Simulation summary

| crystal | space group | system | theory | remark | result |
|---|---|---|---|---|---|
| baddeleyite (zirconium(IV) oxide) | - | Al_Zr–C_O center, charge 0, spin 1/2, on the O site with 3 Zr at a mean 2.09 Å, about C1 symmetry, nucleus: O with 4 Zr at 2.12 to 2.37 Å, 2.84 Å from the atom with the most spin | r2SCAN on HSE06 geometries | this charge is never the stable one; in a test radical the isotropic part was over 25% off the all-electron value | isotropic ¹⁷O hyperfine coupling a -10.4 MHz; axial ¹⁷O hyperfine coupling b (A∥ = a + 2b) -2.75 MHz |
| amorphous Ga2O3 | - | Ga atom (bonded to 4 O; 3.92 Å from the defect) at an O vacancy (charge 0; the missing O was bonded to 3 Ga; nearest metals Ga at 1.4 Å, Ga at 1.5 Å, Ga at 2.8 Å, Ga at 3.2 Å and Ga at 3.3 Å) | r²SCAN | not checked against measurements; a learned potential made the glass; with the core hole its sign may differ | initial-state Ga 1s binding-energy shift (relative to its element's mean in the defect-free film) 0.28 eV; initial-state Ga 1s binding-energy shift (relative to the same atom without the defect) 0.21 eV |
| interstitial H in the Ru(10-10) subsurface | - | H coverage 10.1 atoms/nm² (7 per cell), most weakly bound atom at its most stable site 2.15–4.3 Å below the surface, the rest staying adsorbed | rev-vdW-DF2 | - | largest displacement of a host atom (in the cell, from all its H atoms together) 0.08 Å; strain energy of the host lattice (in the cell, from all its H atoms together) 0.22 eV |
| wurtzite GaN | P63mc | Al on Ga's site next to interstitial N, charge +2, C1 symmetry, local vibrational mode: the highest of 8, mainly a stretch of N-N | r²SCAN | - | isotope shift of the harmonic wavenumber (¹⁵N in place of ¹⁴N at the defect's N) -33.0 cm-1; isotope shift of the harmonic wavenumber (¹⁵N in place of ¹⁴N at an N 1.18 Å from the defect's N) -29.9 cm-1 |
| Ta4N3 | I4/mmm, tetragonal | - | r²SCAN | - | formation energy -1.03 eV/atom |
| cubic yttrium sesquioxide | Ia-3, cubic | point defect Sc_Y, at the Y site with 6 O neighbors (average distance 2.28 Å), spin moment 1 μB in the +1 charge state and 0 μB in the 0 charge state | HISS | from an extrapolated curve; such values missed their lab check | relaxation energy (charge +1, from the geometry of charge 0) 1.31 eV; Huang Rhys factor (charge +1, from the geometry of charge 0) 35 |
| germanium (Ge) | Fd-3m, cubic | Cl_i at the core of the undissociated screw dislocation, Burgers vector 1/2⟨110⟩, line along ⟨110⟩, core structure: glide set, reconstructed with a double period, one defect per 16.1 Å of line | HSE06 on r2SCAN geometries | the same calculation in r2SCAN missed its lab check in Si; the clean core has a lower form, which was corrected for; an electronic state is unsure | binding energy to the dislocation (positive if they attract, Fermi level 0.17 eV above the valence band) 2.49 eV; binding energy to the dislocation (positive if they attract, Fermi level 0.42 eV above the valence band) 2.49 eV |
| short-circuited TiN(111)/AlN(0001)/TiN(111) capacitor with a wurtzite film and Ti-terminated electrodes | - | 8 cation planes thick, rock-salt TiN strained to fit the film, abrupt single-domain model, with 2/3 N added for each outermost cation at its top interface, polarized toward the top interface | TASK on r2SCAN+rVV10 geometries | not checked against measurements | out-of-plane electric field in the film (negative if it opposes the polarization) 5.5 MV/cm |